First-principles data

With transition-state theory on rev-vdW-DF2//r2SCAN+rVV10, we obtain for the etch step *WCl + *Cl → WCl2(g) (the W is an adatom, and takes Cl from the terrace) on Cl-covered W(110) (3.5 Cl atoms per nm² on the terrace) (in-plane supercell area: 1.13 nm2) (remark: not checked against measurements; the products lie above the transition state) a log10 of the barrier-crossing rate constant in s⁻¹ at 25 °C of 2.5, a log10 of the barrier-crossing rate constant in s⁻¹ at 250 °C of 6.9 and a log10 of the barrier-crossing rate constant in s⁻¹ at 600 °C of 9.2. Calculations on a neutral Si atom on Ga's site in clean GaAs(111)B-2×2 (1.66 nm² cell) with r2SCAN+rVV10 (remark: its electronic state is in doubt) yield an average Si–host bond length for Si in the second atomic layer of 2.37 Å. Calculations on the aqueous cleavage of the Si-O bond of Si(OSiH3)F2-OSiH3 (a cluster model of SiO2) by HF (3 further explicit waters, etchant at 1 mol/L, associative path) with r2SCAN-D4/SMD//B3LYP-D4 (remark: this method missed its lab check; the change with temperature is unreliable) yield a per-bond log10 TST rate (rate in s⁻¹) for 1 M etchant at T = 80 °C of 5.1. Calculations on the gas-phase reaction [GaCl2(OH)]2 → 2 GaCl2(OH) with a collision-limit estimate on r2SCAN-D4//PBE0-D3(BJ) (remark: not checked against measurements) yield an upper limit of log10 k∞ (k∞ in s⁻¹) at 200 °C of -1.9, an upper limit of log10 k∞ (k∞ in s⁻¹) at 300 °C of 2.0 and an upper limit of log10 k∞ (k∞ in s⁻¹) at 400 °C of 4.7.